DFT results

formula & case & theory & remark & vacuum level offset between the modified and unmodified surfaces (modified minus unmodified), referenced to the bulk-like region of the slab [eV] \\
\hline
Si(100)-(2×1) slab, one OH plus one H per dimer, every OH on the same row side, after Cl substitution of 3.4 OH per square nanometre & 1.18 nm² slab cell & RPBE//r²SCAN+rVV10 & r2SCAN+rVV10 missed its lab check on level shifts & 0.94 \\